Computed values

crystal	symmetry	functional	nearest neighbours (Ce–Pd) [Å]	nearest neighbours (Pd–Pd) [Å]	nearest neighbours (Pd–Bi) [Å]
CePd6Bi	P4/mmm	r2SCAN	2.88	2.88	2.92